Calculated properties

According to r2SCAN+rVV10, the reaction OH* + MeOH → OMe* + H2O (surface group's replacement) on hydroxyl-covered β-Ga2O3(010) surface bearing 5.8 terminal and 5.8 bridging OH groups nm⁻² (1.37 nm² surface cell) has a Bader charge of the reacting Ga atom at the transition state of 2.03 e and a Bader charge of the reacting H atom at the transition state of 0.63 e.
At the r2SCAN+rVV10 level, the etch step *GaCl + Cl2(g) → *GaCl-Cl + Cl (on 1 As), where Cl is shared with Ga (Cl2 splitting its Cl-Cl bond; once the site has reacted with 1 Cl2) on clean GaAs(110) surface (1.35 nm² surface cell) (remark: the molecule first splits at other atoms; the saddle covers only a later part of the step; charges from the smooth valence density) shows a Bader charge of the reacting Ga atom at the transition state of 1.07 e and a Bader charge of the reacting As atom at the transition state of -0.06 e.
According to r2SCAN+rVV10, the reaction CH3* + H* → CH4(g) (recombinative desorption) at two bonded surface atoms (Ga-CH3 and N-H) on otherwise clean GaN(10-10) with one Si atom in the nearest like top site that isn't bonded to the site (1.32 nm² surface cell) has a Bader charge of the reacting Ga atom at the transition state of 1.65 e, a Bader charge of the reacting N atom at the transition state of -1.62 e, a Bader charge of the reacting H atom at the transition state of 0.35 e and a Bader charge of the reacting C atom at the transition state of -0.47 e.
At the r2SCAN+rVV10 level, the reaction N2H4(g) + CH3* → N2H3* + CH4(g) (exchange with a surface group; the molecule's H atom bonds to the surface group's C atom, and the rest of the molecule stays on the surface) at a surface Ga atom on otherwise hydrogen-covered GaN(0001) surface (H on 3 of every 4 surface atoms, including a neighbouring Ga, 1.05 nm² slab cell) shows a Bader charge of the reacting Ga atom at the transition state of 1.63 e, a Bader charge of the reacting C atom at the transition state of -0.52 e, a Bader charge of the reacting N atom at the transition state of -0.84 e and a Bader charge of the reacting H atom at the transition state of 0.41 e.